{"formula": "Ru-on-Ru(101̄1) thermal ALD (Ru(PhEt)(chd) → H₂O)", "case": "doses: 10 Pa for 2 s then 100 Pa for 10 s, with 5 s purges, PhEt: ethylbenzene, chd: 1,3-cyclohexadiene", "xc": "a mean-field microkinetic model on optB88-vdW//rev-vdW-DF2 (worse than guessing on published processes)", "remark": "this model missed its lab check; the model has no sink for the precursor's carbon, so any that stays limits growth; self-limited growth", "net per-cycle Ru growth at 400 °C [atoms/nm²]": 3.0}